DFT results

formula	space group	system	theory	remark	ΔE$_{sub}$ [eV]
CuAl2-type NiTa$_{2}$	-	indium at the tantalum position, 1 in 16	r2SCAN	-	0.80
AlB2-type yttrium diboride	P6/mmm, no. 191	oxygen at the boron position, 1 in 16	BEEF-vdW	-	-1.95
triclinic In$_{2}$ZnS$_{2}$Se$_{2}$	P1, no. 1	phosphorus at the selenium position (site 2 of 2), 1 in 10	HSE06	-	2.01
Pd2P	Fm-3m	Zn substituting for Pd, 1 in 16	SCAN+rVV10	doubtful: it includes the strain energy of another functional's geometry	0.56